Q: What does r2SCAN meta-GGA give for a Zn atom (bonded to 4 O; to 5 O without the defect; 3.81 Å from the defect) at an O vacancy (charge 0; the missing O was bonded to 2 In and 1 Ga; nearest metals In at 1.5 Å, In at 2.0 Å, Ga at 2.9 Å, Ga at 3.2 Å and In at 3.2 Å) in amorphous InGaZnO4 of low density (5.53 g/cm³) (remark: not checked against measurements; a learned potential made the glass; with the core hole its sign may differ)?
A: The ΔE_B(Zn 1s, initial state) with respect to the pristine-film Zn average is 0.32 eV and the Zn 1s BE shift (initial state only, same atom, defective minus pristine) is 0.38 eV.